Simulation summary

L12 MnZn3 [Pm-3m], (111) slab, t_film = 8.8 Å / DFT (LDA) (remark: not the ground state; doubtful) / spin polarization near the Fermi level: -30.46 %